formula  symmetry  system  functional  remark  result
diamond cubic Si  Fd-3m  defect pair of a substitutional In dopant and a substitutional Au dopant, charge 0, spin 1, about C3v symmetry, nucleus: Si with 3 Si at 2.34 to 2.36 Å and 1 Au at 2.40 Å, 2.4 Å from the atom with the most spin, mean of 3 alike  PBEsol on HSE06 geometries  the ground state is unsure; the isotropic part lacks core polarization  ²⁹Si isotropic hyperfine coupling constant -27.8 MHz; ²⁹Si anisotropic hyperfine parameter b (with A∥ = a + 2b) -11.0 MHz
cyclo[CH2CH2CH2CH2CH2CH2] adsorbed on Mo/Si-terminated tetragonal MoSi2(110)  -  -  optB88-vdW//rev-vdW-DF2  the same calculation in rev-vdW-DF2 missed its lab check on binding energies  G_ads (harmonic), 10 Pa, 200 °C 0.39 eV; G_ads (harmonic), 10 Pa, 300 °C 0.62 eV; G_ads (harmonic), 10 Pa, 400 °C 0.84 eV
wurtzite AlN  P63mc  W substitutional on Al, charge 0, spin 3/2, about Cs symmetry, nucleus: Al with 4 N at 1.86 to 1.90 Å, 3.31 Å from the atom with the most spin, mean of 2 alike  DD-PBE0 on HSE06 geometries  the ground state is unsure  ²⁷Al quadrupolar coupling constant 2.35 MHz; net unpaired spin inside the atomic Voronoi polyhedron 0.013 electrons
initially bare Ge(100), with buckled dimers (p(2×2)), then modified (added HF: 4.7 per nm²)  -  recoil ejection of F from the surface, kick along the outward normal to the F atom, which has 1 F-Ge bond to the surface and is outermost, 1.28 nm² cell at 0 K  r2SCAN  -  initial length of the F–Ge bond to the surface 1.76 Å; q(F) of the kicked atom (Bader partitioning, before recoil) -0.67 e
alpha-cristobalite SiO2 (101) surface carrying 4.9 × 10¹⁴ single silanols/cm²  -  band of the bend of OH bonded to Si (mixed with the Si-O stretch of OH bonded to Si; the lower in wavenumber of 2 such; 3 modes per cell) at the reacting site after the step O-H* + Hf(OiPr)4 → O-Hf(OiPr)3* + iPrOH, computational cell 1.6 nm² in area  PBEsol  such values missed their lab check in r2SCAN+rVV10; another conformer than in r2SCAN+rVV10; the product may have lower forms  intensity-weighted average harmonic wavenumber 868 cm^-1
interstitial N at the metastable form of the coincidence interface of C54 TiSi2(001) with N-terminated wurtzite AlN(000-1)  -  one solute atom per 0.79 nm², matched at 4:9 surface cells, rotated by 0.1°, AlN strained by 2.5% and 1.9%, with a the shortest axis and c the longest  r2SCAN  this method missed its lab check; an idealized interface, with no sites tried inside the AlN; the clean interface may be only metastable; the fracture surfaces are metastable; the conductor would break within itself first  Rice-Wang change in work of separation per solute atom, solute on the TiSi2 fracture surface (negative if embrittling) 0.01 eV; ΔW_sep/A, solute on the TiSi2 fracture surface 0.00 J m-2
amorphous oxide of Ga and Zn in the atomic ratio 2:1  -  O atom (bonded to 2 Ga and 1 Zn at 1.80 to 1.99 Å), pristine, quenched model 5  HSE06 on r2SCAN geometries  such values missed their lab check; a learned potential made the glass  ¹⁷O NMR quadrupolar coupling parameter C_Q 5.48 MHz
a-InGaZnO4 at a low density of 4.75 g/cm³  -  Ga atom (bonded to 4 O; 3.90 Å from the defect) at interstitial H (charge -1; as a hydroxyl; nearest metals In at 2.5 Å, Zn at 2.7 Å, Zn at 2.7 Å, In at 3.6 Å and Ga at 3.6 Å)  HSE06 on r2SCAN geometries  such values missed their lab check; a learned potential made the glass; metals trap two of the electrons, and in HSE06 such forms are almost never as stable as charge +1; the sign means little, as η is near 1  quadrupole interaction constant C_Q of the ⁷¹Ga nucleus -21.6 MHz
CHCNH2 on Co/Si-terminated CoSi2(110)  -  -  r2SCAN+rVV10//rev-vdW-DF2  the same calculation in rev-vdW-DF2 missed its lab check on binding energies  G_ads (harmonic), 10 Pa, 200 °C -1.85 eV; G_ads (harmonic), 10 Pa, 300 °C -1.56 eV; G_ads (harmonic), 10 Pa, 400 °C -1.28 eV
C-substituted BAs (F-43m, B-site dopant fraction 3.12%, dopant concentration 1.1×10²¹ cm⁻³)  -  periodic charge-neutral doping, pristine r2SCAN lattice constants, SOC not included  LAK on r2SCAN geometries  the same calculation in HSE06 missed its lab check  rigid-band conductivity effective mass of the pure host at the same free-electron density 0.376 m₀; unscreened plasma energy of the undoped host in the rigid-band approximation at the same electron concentration 2.04 eV
wurtzite ZnS  -  stress-free, lowest unconstrained path found for polarization reversal in 48 formula units  HSE06 on r2SCAN+rVV10 geometries  -  calculated band-gap energy (at the transition state) 3.49 eV
4H-SiC (space group P6₃mc) in which Pb replaces 6.25% of the C atoms (3.0×10²¹ cm⁻³)  -  periodically repeated neutral dopants, h site coordinated by 4 Si, r2SCAN lattice constants of the pristine host, site symmetry 3m, no SOC  r2SCAN  not checked against measurements; the structure may be peculiar to so small a cell; another form is close in energy, and other methods may prefer it; the doped cell is a semimetal  calculated mean energy of the lowest Pb p level in the gap (above the valence band edge) 1.24 eV; calculated bottom of the lowest Pb p level in the gap (above the valence band edge) 0.87 eV; calculated top of the lowest Pb p level in the gap (above the valence band edge) 1.59 eV; filling of the lowest Pb p level in the gap 100 %; share on Pb of the lowest Pb p level in the gap 33 %